DFT results

Formula	Symmetry	System	Theory	Remark	Result
CaGe3S4	Pm	-1.2% biaxial strain in the (010) plane	GW (G₀W₀@r²SCAN)	-	calculated min. direct gap 1.000 eV
hexagonal Ni2Sn3	P6_3/mmc	-	PET-OMAD-S (machine-learned potential)	-	single-crystal elastic constant C44 58.10 GPa; Poisson's ratio (Hill) 0.305; longitudinal wave speed cL in a polycrystal 4.360 km/s; aggregate shear-wave velocity VS 2.311 km/s; Debye temperature from elastic constants 291.5 K
W2Ir3Zn	P4/mmm	-	HSE06 hybrid DFT	doubtful: it includes the strain energy of another functional's geometry	ΔEf -0.35 eV atom⁻¹
monoclinic Ag2B2Te3Se	C2	-	r2SCAN meta-GGA	doubtful: the cell and its end members may not have kept one structure	ΔE_mix vs. I-42d AgBSe2 and I-42d AgBTe2 9.658 meV atom⁻¹